DFT results

Compound, Symmetry, Theory, Mean distance from the In site to its 12 nearest neighbours [Å]
Ag2In, Cm, r²SCAN, 3.021
monoclinic Mg2CoZn2In, C2/m, r²SCAN, 2.838